At the DFT-PBE level, Al1 Co2 (#227) shows a magnetic moment per atom of 0.80 μB per atom. At the DFT (LDA) level, NbSi7C8 (P3m1) shows an average volume per atom of 10.6 Å³ per atom. At the DFT-r2SCAN level, C15 ZrZn2 (Fd-3m) (-3% uniaxial strain along [001]) shows a density of electronic states g(E) within roughly 0.2 eV on either side of the Fermi level of 1.156 states/eV per atom. According to DFT-PBE, Ni3Ag (Fm-3m) has a calculated Eg of 0.00 eV. According to DFT-HSE06, Mo1 Si6 W2 (#21) ((100)-plane biaxial strain: +1.2%) has a calculated direct band gap of 1.001 eV. At the DFT-PBEsol level, O4 Ti1 V1 (#31) ((001)-plane biaxial strain: +0.5%) shows a calculated Eg of 0.00 eV. At the DFT-PBE level, Al1 O4 P1 (#4) ((010)-plane biaxial strain: +1.5%) shows a distance from aluminum to the furthest atom in its first coordination sphere of 1.758 Å and a strain perpendicular to the (010) plane of -0.016 %. At the DFT-PBE level, Ge1 N8 Si4 Zr1 (#82) shows an average electron effective mass of 0.46 m_0. According to DFT-PBE, Y2MoN2O2 (P-6m2) (at 2.5 GPa) has a length of lattice vector a of 3.371 Å, a length of lattice vector c of 9.667 Å, a crystal density of 5.826 g/cm³, a mean nearest-neighbor separation of 2.166 Å and an Y-site bond length averaged over the 6 nearest neighbours of 2.377 Å. According to DFT-PBEsol, Al1 O4 Sc1 Zn1 (#160) ((0001)-plane biaxial strain: -1%) has a wavenumber of the lowest-lying optical phonon at the Brillouin zone centre (negative if imaginary) of 105.7 cm^-1. According to DFT-PBE, YFe2B2 (I4/mmm) (-3% biaxial strain in the (100) plane) has a calculated Eg of 0.00 eV. At the vdW-DF-cx level, Be3 Cd1 S2 Te2 (#160) shows an average volume per atom of 21.0 Å³ per atom.